polar orthorhombic (Pca21) HfO₂ with Si on 6.25% of the cation sites and Ti on 6.25% of the cation sites, cell relaxed to zero stress, single Hf₂₈Si₂Ti₂O₆₄ SQS, all units switched together through Pbcm, oxygen penetrating the cation planes
functional: HSE06 on r²SCAN+rVV10 geometries
remark: the polar phase is strongly distorted
theoretical energy gap (at the transition state): 4.82 eV